DFT results

[rev-vdW-DF2] ScKrF3 [Pm-3m]: density = 4.17 g/cm³
[HSE06] BaPbTi2O6 [P4mm]: calculated least direct gap = 3.83 eV, density = 6.55 g/cm³, energy above competing phases = 19 meV/atom
[Boltzmann equation in r²SCAN] KSb(BO3)2 [R-3], temperature: 300: mean lattice thermal conductivity at 300 K by the Boltzmann equation in r2SCAN = 7.34 W/(m K)
[r²SCAN, from the optical spectrum] BaMg2IrH8 [Pmmm], wavelength: 633, thickness: 10: plasma energy of the free electrons = 3.29 eV
[r²SCAN+rVV10] Ag2BaSe2 [I4/mmm]: calculated band gap = 1.19 eV
[r²SCAN+rVV10] SnAgSb3Te3 [R3m]: volume = 28.9 Å³/atom
[r²SCAN+rVV10] Si3B4O12 [I-43d]: lowest optical vibration at Γ = 57 cm⁻¹, highest vibration at Γ, with the longitudinal shift = 1498 cm⁻¹
[DD-r²SCANH] ScOCl [Pmmn]: calculated band gap = 7.45 eV
[r²SCAN+rVV10] HgSrCl4 [I4_1/a]: volume = 27.1 Å³/atom
[r2SCAN] ZrHfC2 [P4/mmm]: magnetic moment = 0.00 μB/atom
[r²SCAN+rVV10] Pb2BaI6 [P-31m]: calculated band gap = 3.12 eV
[r²SCAN, harmonic] Bi2ZnSrK2 [R-3m], element: Sr: lowest optical phonon at Γ (negative if imaginary) by r2SCAN = 40 cm⁻¹, highest phonon at Γ without the LO shift by r2SCAN = 238 cm⁻¹, lowest phonon among the waves that double the cell (negative if imaginary) by r2SCAN = 17 cm⁻¹, most imaginary phonon (negative, or 0 if there is none) by r2SCAN = 0 cm⁻¹, top of the phonon spectrum by r2SCAN = 247 cm⁻¹, mean phonon frequency by r2SCAN = 87 cm⁻¹